First-principles data

Formula  Symmetry  Method  Remark  Result
Nb3Mo3SnGe  R3  r²SCAN  -  root mean square Fermi velocity 3.80 10⁵ m/s
monoclinic RbNa₂HoBr₆  No. 5  HSE  4f levels left out  calculated direct band gap 5.87 eV; bandgap calculated with spin–orbit coupling (SOC) 5.67 eV
orthorhombic BaZn₂O₃  No. 36  HSEsol  -  volume 14.5 Å^3/atom
monoclinic CoAl₂Si₂  No. 12  r²SCAN  -  ΔHf -0.21 eV atom⁻¹